formula	space group	case	theory	density of states within about 0.2 eV of the Fermi energy [states/eV per atom]	spin polarization near the Fermi level [%]	largest local magnetic moment (spin contribution) [μB]
Co3Cu3Cd2N2	P-4m2	+2.4% biaxial strain in the (001) plane, other dimensions held	r2SCAN	0.395	-49.64	1.286